First-principles data

Within DFT-LDA, the (001) surface of Ti₃Cu₂Al₄ (No. 12) (slab thickness = 20.3 Å) (remark: doubtful: it includes the strain energy of another functional's geometry) is found to have a surface energy of 1.87 J/m2.